Simulation summary

| crystal | space group | theory | result |
|---|---|---|---|
| Pb2RaAtF5 | P4/nmm, tetragonal | r2SCAN | mean Bader basin volume (Ra) 26.2 Å³; mean Bader basin volume (Pb) 23.2 Å³; mean Bader basin volume (At) 49.1 Å³; mean Bader basin volume (F) 14.1 Å³ |
| UAgBr5 | C2/c, monoclinic | r²SCAN+rVV10 | mean Bader basin volume (Ag) 22.8 Å³; mean Bader basin volume (U) 20.4 Å³; mean Bader basin volume (Br) 36.4 Å³ |
| Bi2Pd3Sr2 | C2/m, monoclinic | r²SCAN+rVV10 | mean Bader basin volume (Sr) 19.4 Å³; mean Bader basin volume (Pd) 23.8 Å³; mean Bader basin volume (Bi) 30.5 Å³ |
| PtRhCr2 | Pmm2, orthorhombic | r2SCAN | mean Bader basin volume (Cr) 10.3 Å³; mean Bader basin volume (Rh) 16.8 Å³; mean Bader basin volume (Pt) 18.6 Å³ |
| Ag2NiF5 | Pbam | r²SCAN+U | mean Bader basin volume (Ag) 15.1 Å³; mean Bader basin volume (Ni) 8.8 Å³; mean Bader basin volume (F) 11.5 Å³ |
| RuMnScSi2 | I-4m2, tetragonal | r2SCAN | mean Bader basin volume (Sc) 11.4 Å³; mean Bader basin volume (Mn) 12.1 Å³; mean Bader basin volume (Ru) 19.8 Å³; mean Bader basin volume (Si) 16.7 Å³ |
| orthorhombic barium vanadium sulfide | Cmc21, orthorhombic | r2SCAN | mean Bader basin volume (Ba) 26.7 Å³; mean Bader basin volume (V) 9.2 Å³; mean Bader basin volume (S) 26.9 Å³ |
| Bi2CrY6 | P-62m, hexagonal | r²SCAN+rVV10 | mean Bader basin volume (Y) 21.5 Å³; mean Bader basin volume (Cr) 41.5 Å³; mean Bader basin volume (Bi) 45.3 Å³ |
| La2Ni3As | Fmmm | r2SCAN | mean Bader basin volume (La) 21.7 Å³; mean Bader basin volume (Ni) 17.8 Å³; mean Bader basin volume (As) 23.2 Å³ |
| magnesium sulfite | R-3, rhombohedral | r2SCAN | mean Bader basin volume (Mg) 4.9 Å³; mean Bader basin volume (S) 11.7 Å³; mean Bader basin volume (O) 14.1 Å³ |
| PtRaTeO6 | P312, trigonal | r2SCAN | mean Bader basin volume (Ra) 30.4 Å³; mean Bader basin volume (Pt) 12.9 Å³; mean Bader basin volume (Te) 8.9 Å³; mean Bader basin volume (O) 15.1 Å³ |
| In3Pd2RhLa3 | P-62m, hexagonal | r2SCAN | mean Bader basin volume (La) 22.8 Å³; mean Bader basin volume (Rh) 23.1 Å³; mean Bader basin volume (Pd) 26.3 Å³; mean Bader basin volume (In) 23.8 Å³ |
| AgPt3B | P-6m2, hexagonal | r2SCAN | mean Bader basin volume (Pt) 17.3 Å³; mean Bader basin volume (Ag) 15.6 Å³; mean Bader basin volume (B) 5.4 Å³ |
| PdMo3Ti4 | Pmmm, orthorhombic | r2SCAN | mean Bader basin volume (Ti) 10.4 Å³; mean Bader basin volume (Mo) 20.8 Å³; mean Bader basin volume (Pd) 21.1 Å³ |
| Mg5CdO6 | C2/m | r2SCAN | mean Bader basin volume (Mg) 4.6 Å³; mean Bader basin volume (Cd) 12.8 Å³; mean Bader basin volume (O) 14.0 Å³ |
| NaCuMnSe2S | Cmcm | r2SCAN | mean Bader basin volume (Na) 9.7 Å³; mean Bader basin volume (Cu) 12.7 Å³; mean Bader basin volume (Mn) 10.7 Å³; mean Bader basin volume (Se) 29.5 Å³; mean Bader basin volume (S) 24.1 Å³ |